Calculated properties

r²SCAN+D3(BJ) gives a sheet of VPtSe4 in C2/m (2 layers) an EA of 5.00 eV.
PBEsol predicts that Cu4Zn2Si2TeSe7 in P1 (far pair) has a pair interaction energy (negative = attractive) of -0.036 eV.
LDA predicts that a (110)-oriented surface of MgCu2SiS2Se2 in Fmm2, #42 (5.5 Å thick film) (remark: doubtful: it includes the strain energy of another functional's geometry) has a surface energy γ of 0.81 J m⁻².
HSE06 predicts that LaIrZn in Imma, #74 has an incompressibility of 107 GPa.
r2SCAN predicts that sulfur at the nitrogen position in Nb2CN in Cmc21, #36 (1 in every 8 substituted) has a mean density of states in a window of roughly ±0.4 eV centred on E_F of 0.480 states/eV per atom.
r²SCAN+D3(BJ) gives HgVO3 in P-1, #2 a CBM effective mass of 1.49 m_0.
HISS predicts that the (110) surface of vacancy-ordered double perovskite Rb2PdBr6 in Fm-3m (14.6 Å film) has a calculated VBM–CBM gap of 2.12 eV.
r²SCAN-L gives a 2D form of In3Se4 in R-3m, #166 (layer number N = 1) a mean density of states in a window of roughly ±0.2 eV centred on E_F of 0.172 states/eV per atom.
PBEsol gives a neutral aluminum monovacancy in TaCu2Al in P4mm, #99 (supercell size: 32 atoms, reference: pure elements) an E_f of 2.85 eV.
PET-OMat-S (machine-learned potential) gives Ti2Nb2C3 in C2/m, #12 a ΔE_f of -0.73 eV per atom.
r2SCAN gives TaV3Pt4 in Fmm2, #42 a calculated VBM–CBM gap of 0.00 eV.
PBEsol predicts that a neutral Y vacancy in YAlGe in I4/mmm (30-atom cell) has a mean density of states in a window of roughly ±0.4 eV centred on E_F of 0.389 states/eV per atom.
LDA predicts that TaPtCu4 in F-43m, #216 (remark: doubtful: the average over energy may be far from the value at the Fermi level itself, and can even change the other way) has a mean density of states in a window of roughly ±0.4 eV centred on E_F of 0.440 states/eV per atom.
r2SCAN gives thallium at the aluminum position in delafossite cuprous aluminate in R-3m, #166 (1 in every 16 substituted) a substitution energy E_sub of 8.34 eV.
HSE06 gives a neutral indium monovacancy in CuInTe2 (copper indium telluride) in R3m, #160 (supercell size: 28 atoms) a mean density of states in a window of roughly ±0.4 eV centred on E_F of 0.312 states/eV per atom.
r2SCAN predicts that La3NiBi in R-3m has a mean density of states in a window of roughly ±0.4 eV centred on E_F of 1.054 states/eV per atom.
r2SCAN predicts that Mg2Ag3In in Cmmm, #65 has a cell parameter a of 4.641 Å, a cell parameter along the b axis of 13.96 Å and a c-axis length of 6.865 Å.
BEEF-vdW gives copper at the palladium position in Nb2MnPd in P4/mmm, #123 (1 in every 8 substituted) a mean density of states in a window of roughly ±0.4 eV centred on E_F of 0.887 states/eV per atom.
PBEsol predicts that the (001) surface of Pd2Ag5 in C2/c (11.0 Å film) (remark: doubtful) has a mean density of states in a window of roughly ±0.2 eV centred on E_F of 0.319 states/eV per atom.
HSE06 gives orthorhombic yttrium orthoferrite (remark: doubtful: the run may have ended in a false, metastable or unconverged electronic or spin state) a calculated VBM–CBM gap of 0.68 eV. Experimentally, YFeO3 (Pnma) has a band gap of 2.6 eV (n-type electrode).
PBEsol predicts that tantalum at the titanium position in TiW6 in R-3m, #166 (1 in every 4 substituted) has a mean density of states in a window of roughly ±0.4 eV centred on E_F of 0.429 states/eV per atom.
r2SCAN predicts that a (110)-oriented surface of Sr2V2O7 (strontium pyrovanadate) in C2/m, #12 (11.8 Å thick film) has an EA of 2.56 eV.
LDA gives a sheet of HfTi2Se6 in P-31m (2 layers) a calculated VBM–CBM gap of 0.00 eV.
HSE06 gives tin at the gallium position in NbCr4Ga in F-43m, #216 (1 in every 4 substituted) a mean density of states in a window of roughly ±0.4 eV centred on E_F of 0.360 states/eV per atom.
HSE06 predicts that zirconium at the zinc position in hexagonal zinc(II) selenide (1 in every 24 substituted) has a substitution energy E_sub of 1.12 eV.
r2SCAN gives Bi substituting for As in BaNbNiAs2 in I-4m2 (1 in 10) a substitution energy E_sub of 1.72 eV.
r²SCAN+D3(BJ)-ATM predicts that a neutral palladium antisite on the indium site in Ti2Pd2InSb in Fdd2, #43 (supercell size: 24 atoms) (remark: doubtful) has a net magnetic moment of the simulation cell (spin only) of 2.948 μB and a highest spin moment of any atom of 0.545 μB.
HSE06 predicts that a neutral silver monovacancy in AuAgBiSe3 in P21/m, #11 (supercell size: 24 atoms) (remark: doubtful: the cells may differ in a second way, such as a distortion that only some of them made, so their differences needn't come from the stated change) has a mean density of states in a window of roughly ±0.4 eV centred on E_F of 0.071 states/eV per atom.
PBEsol+DMFT gives HfFeP in Pnma, #62 a largest long-lived d-shell local moment in the paramagnetic state of 0.303 μB, a highest instantaneous on-site magnetic moment of the d electrons of 1.717 μB and a quasiparticle mass enhancement factor m*/m_b of 1.329.
r²SCAN+rVV10 gives the (001) surface of IrAl3 in Cmcm (12.7 Å film) a work function of 4.41 eV.
HSE06+D3 predicts that SnS2 (tin(IV) sulfide) in R-3m, #166 has an average volume per atom of 23.4 A^3/atom.
r²SCAN+D3(BJ) predicts that PtInF6 in C2/m, #12 has an average volume per atom of 14.1 A^3/atom.